Calculated properties

[transition-state theory on optB88-vdW//r2SCAN+rVV10] bare W(110) slab, reaction Hf(MeCp)2Me2 → HfC13H15* + H* + H* + CH3* (in which further bonds part too; Hf(MeCp)2Me2 = dimethylbis(methylcyclopentadienyl)hafnium), cell footprint 1.13 nm², gas pressure set to 10 Pa (remark: r2SCAN+rVV10 missed its lab check on sticking probabilities; a higher saddle may lie on the way; crowded by its periodic images; other bonds change too; with estimated vibrations): log10 of the backward rate constant (s⁻¹) at 250 °C = -10.3, log10 of the reactive sticking coefficient at 250 °C = 0.0
[transition-state theory on optB88-vdW//r2SCAN+rVV10] bare Cu(111) slab, reaction Hf(OiPr)4 → C12H27HfO4* + H* (by C-H scission; Hf(OiPr)4 = tetraisopropoxohafnium) at a full inhibitor layer of butanethiol (bound by BuSH → C4H9S* + ½ H2; 6.1 per nm²), less one molecule per cell,, cell footprint 1.48 nm², gas pressure set to 10 Pa (remark: not checked against measurements; a surface atom is drawn up, over an unknown barrier; an unconfirmed saddle; with estimated vibrations): log10 of the backward rate constant (s⁻¹) at 250 °C = 8.0